Simulation summary

PET-MAD-S 1.6+D3(BJ) (machine-learned potential) gives MoAsBr in No. 160 (0.5 GPa) a volume of 20.3 A^3/atom.
MACE-MPA-0+D3(BJ) (machine-learned potential) gives double perovskite La2CrFeO6 in No. 148 (+1.5% [1-100] uniaxial strain) a volume of 12.3 A^3/atom.
r²SCAN+D3(BJ) predicts that InGaS2 in R3m has a volume of 23.7 A^3/atom.
GGA-PBE predicts that ordered Zr0.5Ti0.5O2 in No. 12 (-0.5% (001) biaxial strain) has a volume of 13.0 A^3/atom.
PBE+U gives Pb2NiV2O8 in No. 11 a volume of 15.5 A^3/atom.
r²SCAN gives Ta3W2N5 in Amm2 a volume of 10.5 A^3/atom.
GGA-PBEsol gives NaReO4 in No. 141 a volume of 16.7 A^3/atom.
GGA-PBEsol predicts that Pb3SnRu2O9 in No. 123 (+0.5% (110) biaxial strain) has a volume of 12.7 A^3/atom.